Simulation summary

Within LDA, the Mg(Nb) defect in layered LiNbO2 (on 1 of 8 sublattice sites) (remark: doubtful) is found to have a M_tot per cell of 0.192 Bohr magnetons and a maximum local spin moment of 0.045 Bohr magnetons.

The Hf(Y) defect in orthorhombic YFeIn5 (Pmmm, #47) (on 1 of 4 sublattice sites) was studied in HSE06, where its electronic DOS in a window of about ±0.4 eV centered on the Fermi energy equals 0.296 states/eV per atom, its M_tot per cell equals 0.002 Bohr magnetons and its maximum local spin moment equals 2.824 Bohr magnetons.

Within GGA-PBEsol, rhombohedral Na3TaTe4 (R3m, #160) is found to have an average electron effective mass of 0.59 m₀.

Within LDA, a (110) slab of tetragonal Zr2FeIn (P4/mmm, #123) (4.4 Å thin film) (remark: doubtful) is found to have a total magnetic moment per atom of 0.00 μ_B/atom.

The (001) surface of Mg4ZnIn5 (P-1) (13.5 Å film) was studied in PET-OMat-S (machine-learned potential), where its surface energy per unit area equals 0.50 J/m².

Within r²SCAN, a (110) slab of tetragonal Fe4CoSi (P4/mmm, #123) (7.9 Å thin film) is found to have an electronic DOS in a window of about ±0.2 eV centered on the Fermi energy of 0.573 states/eV per atom, a spin polarization P close to the Fermi level of -33.05 % and a maximum local spin moment of 3.026 Bohr magnetons.

monoclinic Ge7S3Se4 (Cm, #8) was studied in GGA-PBEsol, where its theoretical largest gap near EF equals 0.210 eV and its theoretical highest occupied to lowest unoccupied eigenvalue gap equals 0.210 eV.

Within revTPSS, the neutral H(i) defect in alpha-cristobalite GeO2 (24-atom simulation cell, O-rich chemical potentials) (remark: doubtful: it includes the strain energy of another functional's geometry) is found to have a defect formation enthalpy ΔHf of 1.74 eV.

The neutral V(Sc) defect (10-fold site) in tetragonal Sc2BiO (P4/nmm, #129) (32 atoms/cell) was studied in GGA-PBEsol, where its electronic DOS in a window of about ±0.4 eV centered on the Fermi energy equals 0.420 states/eV per atom.

matlockite-type TbOCl was studied in HISS, where its theoretical largest gap near EF equals 3.583 eV, its theoretical highest occupied to lowest unoccupied eigenvalue gap equals 0.000 eV and its maximum local spin moment equals 5.891 Bohr magnetons.

Within rev-vdW-DF2, a neutral Ta vacancy (site 1 of 2) in ZrTa3C4 (Pmmm) (32-atom cell) (remark: doubtful) is found to have an electronic DOS in a window of about ±0.4 eV centered on the Fermi energy of 0.260 states/eV per atom.

The neutral Ag(Pd) defect (site 1 of 4) in tetragonal FePd9Ag2 (P4/mmm, #123) (24 atoms/cell) was studied in GGA-PBEsol, where its average outward breathing displacement of the defect's nearest neighbours equals 0.009 angstrom and its max. displacement of host atoms equals 0.019 angstrom.